Computed values

Task: estimate the r2SCAN+rVV10 result for a Cl atom (bonded to Ga of the surface) of reacted AlCl3 (split into AlCl2 (on Ga and O) and Cl (on Ga)) on pristine (010) facet of β-phase Ga2O3 (adsorption density 0.73 nm⁻²) (remark: the surface is metastable, as it has a lower form; other products may be lower).
Answer: bond length Cl-Ga (to the surface) 2.14 Å and height above the adsorbate-free surface's top heavy atom 1.9 Å